Computed values

Within r²SCAN, selenium substituting for oxygen in indium gallium zinc oxide (InGaZnO4) (space group No. 10) (Ga/Zn order: rows, defect charge: +4, site: O, coordination: 1 × Ga at 1.94 Å, 3 × In at 2.21–2.23 Å) is found to have a Bader effective charge of an individual O atom at a distance of 2.1 Å from the defect center of -1.16 e, a Bader charge of one O atom 2.5 Å from the defect center (lower value of the 2 types at that distance) of -1.23 e, a partial charge q from Bader analysis of one O atom 2.5 Å away from the defect center, the higher in signed value of 2 types there of -1.12 e, a Bader effective charge of an individual Ga atom at a distance of 2.5 Å from the defect center of 1.87 e, a Bader effective charge of an individual In atom at a distance of 2.6 Å from the defect center of 1.82 e and a Bader effective charge of an individual In atom at a distance of 2.7 Å from the defect center of 1.89 e.